First-principles data

Task: estimate the r2SCAN+rVV10 result for a surface Ga atom (bonded to 4 O; 1.7 Å below the adsorbate-free surface's top heavy atom) beside the adsorbed product of the step O-In(acac)2* + H2O → O-In(OH)(acac)* + Hacac (earlier: In(acac)3 binds at O-H and loses acac as Hacac) on amorphous InGaZnO4 bearing 6.9 OH groups per square nanometer (adsorbed at an areal density of 0.86/nm²) (remark: one small patch, and a learned potential made the glass; the surface is metastable, as it has a lower form; the product may have lower forms).
Answer: shortest bond length Ga-O 1.82 Å and longest bond length Ga-O 1.88 Å